Simulation summary

r²SCAN+rVV10 gives the removal of one surface atom as SO2(g) on monolayer MoS2, after adsorbing 2.9 O per nm² (1.40 nm² cell) (remark: not checked against measurements; an upper bound; this coverage is unstable against its neighbours, or a lower structure was missed) an E_removal (easiest site found, any ligands from the surface) of 1.29 eV.

HSE06 (relaxed in HSE06) gives an O vacancy occupied by a single H atom in amorphous In-Ga-Zn-O (In:Ga:Zn = 3:2:1) (mean over sites, Fermi level at the conduction band minimum, against ½O2 and ½H2) (remark: a learned potential made the glass; not checked against measurements; some of its traps are shallow in r2SCAN, and may ionise in a larger cell) a defect formation energy E^f[X^q] for q = -1 of 4.51 eV.

optB88-vdW//rev-vdW-DF2 predicts that Rh(acac)3 adsorbed on Rh(111) precovered with 1.3 acac per nm² (1.57 nm² cell, acac: acetylacetonate) (remark: the same calculation in rev-vdW-DF2 missed its lab check on clean surfaces) has a ΔE_ads (negative for stable adsorption) of -2.05 eV and a ΔΔE_ads vs. clean surface (positive = weaker binding) of 0.46 eV.

scalar-relativistic r²SCAN gives the Ta + W system (two neutral atoms in free space) (lowest electronic state found, the interaction energy over the bare nuclei's repulsion) (remark: not checked against measurements) a Coulomb screening factor for atoms 0.45 Å apart of 0.0413, a Coulomb screening factor for atoms 0.5 Å apart of 0.0323, a Coulomb screening factor for atoms 0.6 Å apart of 0.0196, a Coulomb screening factor for atoms 0.7 Å apart of 0.0123, a Coulomb screening factor for atoms 0.8 Å apart of 0.00787 and a Coulomb screening factor for atoms 0.9 Å apart of 0.00509.

transition-state theory on optB88-vdW//r²SCAN+rVV10 gives the reaction BuPO3H2 → O2P(OH)Bu* + H* (by O-H scission; BuPO3H2 = butylphosphonic acid) on amorphous HfO2 with 6.7 OH per nm² (1.19 nm² cell, gas at 10 Pa) (remark: r2SCAN+rVV10 missed its lab check on sticking probabilities; a lower path may exist; one patch of a glass that a learned potential made; the product can fall back, so it assumes a further step that takes 1 s; with estimated vibrations) a log10 of the net turnover frequency in s⁻¹ at 150 °C, neglecting competing reactions of -1.0, a log10 of the net turnover frequency in s⁻¹ at 250 °C, neglecting competing reactions of -1.0, a log10 of the net turnover frequency in s⁻¹ at 350 °C, neglecting competing reactions of -1.1 and a log10 of the net turnover frequency in s⁻¹ at 450 °C, neglecting competing reactions of -2.7.

harmonic transition-state theory on optB88-vdW//rev-vdW-DF2 predicts that the reaction CCHCH2CCCH2CH2CO* → CCHCHCCCH2CH2CO* + H* on Ru(0001) (remark: the same calculation in rev-vdW-DF2 missed its lab check on barriers) has a log10 of the forward rate constant in s⁻¹ at 200 °C of 6.9, a log10 of the forward rate constant in s⁻¹ at 300 °C of 8.1, a log10 of the forward rate constant in s⁻¹ at 400 °C of 8.9 and a common logarithm of the rate constant of the back reaction in s⁻¹ per site, at 300 °C and unit coverages of 6.1.

r²SCAN + SOC + Boltzmann transport with a constant mean free path predicts that As1 Nb3 Te3 in P63/m, hexagonal (r2SCAN structure) (remark: the same calculation in r2SCAN missed its lab check; so anisotropic that a polycrystal's value can lie far from the mean) has an initial slope dρ_H/dB of the ordinary Hall resistivity for B ∥ a at 295 K (negative if electron-like) of -21.4 ×10⁻¹⁰ m³/C, a normal Hall coefficient at 295 K in a weak magnetic field parallel to c (negative for n-type conduction) of -25.8 ×10⁻¹⁰ m³/C and an ordinary Hall coefficient R_0 in the weak-field limit at 295 K, averaged over directions (negative for electron-like carriers) of -22.9 ×10⁻¹⁰ m³/C.

PBE0-D4//rev-vdW-DF2 predicts that solid Zn(hmds)2 (molecular crystal, space group P21/c, 4 formula units per primitive cell) (remark: the same calculation in rev-vdW-DF2 missed its lab check on differences between like compounds) has a vibrationless sublimation energy Δ_subE at 0 K of 103.5 kJ/mol, an enthalpy of sublimation at 298 K of 99.0 kJ/mol and a D4 dispersion correction to the static sublimation energy of 125.1 kJ/mol.